compound  case  theory  remark  ground-state Bader charge of W [e]  Bader charge of W with the core hole (hole charge included) [e]
pristine W(110)  surface W atom (bonded to H and 10 W, and to 2 C of the adsorbate; 0.1 Å above the adsorbate-free surface's top heavy atom) beside intact adsorbed (2,4-dimethylpentadienyl)(ethylcyclopentadienyl)ruthenium, coverage 0.88 per nm²  r²SCAN on r²SCAN+rVV10 geometries  partly dissociated, with a bond stretched by over 18%  0.27  -0.29